DFT results

NaLi5H4At2 (C222); HISS (remark: doubtful: it includes the strain energy of another functional's geometry); ΔH$_{mix}$ relative to Na$_{3}$H$_{2}$At (I4/mmm) and Li$_{3}$H$_{2}$At (I4/mmm) 5.926 meV/atom